{"compound": "orthorhombic GdHgRbS3", "space_group": "Cmcm", "method": "r2SCAN+rVV10", "electric field gradient Vzz at Hg [×10²¹ V/m²]": -25.9, "asymmetry parameter η of the Hg EFG tensor": 0.24, "absolute value of the nuclear quadrupole coupling constant of mercury [MHz]": 242, "highest NQR transition frequency for Hg [MHz]": 122}
{"compound": "hexagonal AgLaMg", "space_group": "P-62m", "method": "r²SCAN", "bandwidth of hyperbolic dispersion [eV]": 0.00}